Crystal, Space group, System, Functional, Remark, Hole effective mass (harmonic mean over directions) [m_0], expt.
cesium scandium magnesium fluoride CsScMgF6, P312, -, DFT (r2SCAN), -, 2.006, -
C7H7BrO4, P-1, -, rVV10, doubtful, 4.129, -
indium sulfide InS, P63/mmc, P = 4 GPa, GLLB-SC, -, 0.340, -
Na2H4InO4I, P4/nmm, -, DFT (r2SCAN), -, 1.321, -
La2Zr2O7, Fd-3m, +1% biaxial strain in the (001) plane, SCAN, -, 0.830, -
anatase (TiO2), -, sheared by +3.38% between the [001] and [100] axes, GLLB-SC, -, 1.754, "unstrained TiO2 (anatase, I41/amd): hole mass 0.8 m_e (298 K)"
AlB4As5, Imm2, -, DFT (PBEsol), doubtful, 0.275, -
Al3Ga5Te3Se5, P3m1, P = 1 GPa, rev-vdW-DF2, -, 0.249, -